Computed values

We ran r2SCAN meta-GGA on tellurium substituting for oxygen in α-Al2O3 (R-3c, No. 167) (N↑ − N↓ equivalent to 1 μB at q = +1 and 0 μB at q = 0) (remark: such values missed their lab check) and found that its emission width at 0 K (electron capture at charge +1) is 0.66 eV and its emission width at 0 K (hole capture at charge 0) is 0.61 eV.
We ran DD-r²SCAN on the vacancy–hydrogen complex (V_As–H_i) in GaAs (M_tot = 0 μ_B at q = +2, M_tot = 1 μ_B at q = +1, metastable state at q = +1) (remark: one charge is never the lowest (negative U); such values missed their lab check) and found that its emission width at 0 K (electron capture at charge +2) is 0.09 eV.
When Pt on Zr's site in monoclinic ZrO2 (P21/c) (net spin 1 μB at charge +1 and 0 μB at charge 0) is calculated with HISS (remark: such values missed their lab check), the emission width at 0 K (electron capture at charge +1) is 0.52 eV.
When phosphorus substituting for nitrogen in AlN (N↑ − N↓ equivalent to 1 μB at q = +3 and 0 μB at q = +2) is calculated with HISS (remark: the same atoms are lower as another defect; such values missed their lab check), the emission width at 0 K (electron capture at charge +3) is 0.61 eV.
When the hydrogen–oxygen complex (H_i–O_i) in zinc-blende SiGe (F-43m, No. 216) (ordered-alloy cell, spin magnetization 0 μB with defect charge +1 and 1 μB with defect charge 0, defect charge +1 taken in a metastable atomic arrangement) is calculated with HSE06 hybrid DFT (remark: one charge is never the lowest (negative U); such values missed their lab check), the emission width at 0 K (electron capture at charge +1) is 0.08 eV.
We ran HISS on the scandium–nitrogen complex (Sc_Ga–N_i) in GaN (N↑ − N↓ equivalent to 1 μB at q = 0 and 0 μB at q = -1) (remark: such values missed their lab check) and found that its emission width at 0 K (hole capture at charge -1) is 0.45 eV.
We ran DD-r²SCAN on Cu on Ti's site in anatase TiO2 (I41/amd) (net spin 2 μB at charge -1 and 1 μB at charge -2) (remark: the host also self-traps holes; such values missed their lab check) and found that its emission width at 0 K (hole capture at charge -2) is 0.52 eV.
When the germanium–vacancy complex (Ge_Si–V_Si) in 4H-SiC (hh configuration (hexagonal Si site + hexagonal Si site), total magnetic moment 3 μB for q = -1 and 2 μB for q = -2, metastable configuration for q = -2) is calculated with DD-r²SCAN (remark: the spin is unsure; the pair isn't bound at some charges; such values missed their lab check), the emission width at 0 K (hole capture at charge -2) is 0.39 eV.
When the nitrogen–hydrogen complex (N_O–H_i) in ZnO (N↑ − N↓ equivalent to 1 μB at q = +3 and 0 μB at q = +2) is calculated with DD-r²SCAN (remark: one charge is never the lowest (negative U); the pair isn't bound at some charges; such values missed their lab check), the emission width at 0 K (electron capture at charge +3) is 0.54 eV.
When copper substituting for tin in cassiterite (SnO2) (M_tot = 4 μ_B at q = +1, M_tot = 3 μ_B at q = 0, metastable state at q = 0) is calculated with HISS (remark: the spin is unsure; such values missed their lab check), the emission width at 0 K (electron capture at charge +1) is 0.47 eV.
When nitrogen substituting for oxygen in HfZrO4 (Pc, No. 7) (O site, CN = 2 Hf + 1 Zr, ⟨d⟩ = 2.11 Å, M = 1 μB (q = 0) and 0 μB (q = -1), metastable geometry for q = -1) is calculated with HISS (remark: one charge is never the lowest (negative U); such values missed their lab check), the emission width at 0 K (electron capture at charge 0) is 0.55 eV.
We ran DD-r²SCAN on Ir on Ga's site in β-Ga2O3 (C2/m) (on the Ga site with 6 O neighbours at a mean 2.00 Å, net spin 2 μB at charge +2 and 1 μB at charge +1) (remark: the host also self-traps holes; such values missed their lab check) and found that its emission width at 0 K (hole capture at charge +1) is 0.51 eV.
We ran HISS on the gallium vacancy in GaSb (N↑ − N↓ equivalent to 2 μB at q = -1 and 1 μB at q = -2) (remark: the spin is unsure; such values missed their lab check) and found that its emission width at 0 K (electron capture at charge -1) is 0.09 eV and its emission width at 0 K (hole capture at charge -2) is 0.07 eV.
We ran DD-r²SCAN on the germanium–hafnium complex (Ge_Si–Hf_Si) in beta-Si3N4 (N↑ − N↓ equivalent to 0 μB at q = 0 and 1 μB at q = -1) (remark: one charge is never the lowest (negative U); the pair isn't bound at some charges; such values missed their lab check) and found that its emission width at 0 K (electron capture at charge 0) is 0.50 eV and its emission width at 0 K (hole capture at charge -1) is 0.60 eV.
When the platinum–lithium complex (Pt_Si–Li_i) in Si (N↑ − N↓ equivalent to 0 μB at q = +1 and 1 μB at q = 0) is calculated with r2SCAN meta-GGA (remark: the spin is unsure; such values missed their lab check), the emission width at 0 K (electron capture at charge +1) is 0.08 eV and the emission width at 0 K (hole capture at charge 0) is 0.09 eV.
We ran HISS on the beryllium–oxygen complex (Be_C–O_C) in cubic diamond (C) (N↑ − N↓ equivalent to 0 μB at q = 0 and 1 μB at q = -1) (remark: such values missed their lab check) and found that its emission width at 0 K (hole capture at charge -1) is 0.34 eV.